First-principles data

Calculations on a layer of atomically adsorbed N on the (010) facet of ScSi terminated by scandium and silicon (indexed with c < a < b) (1.16 nm² cell) with rev-vdW-DF2 (remark: not checked against measurements; the surface itself rearranges; at best metastable in rev-vdW-DF2; lies above a mixture of thinner and denser layers in rev-vdW-DF2) yield an integral formation energy per adsorbate at 10.3 nm⁻², referred to gaseous N$_{2}$ of -1.24 eV.